Computed values

HfPdAgGa [F4̄3m, #216]
functional: MACE-MPA-0 (machine-learned potential)
remark: without LO-TO splitting
highest-frequency Γ mode without LO–TO splitting: 150 cm-1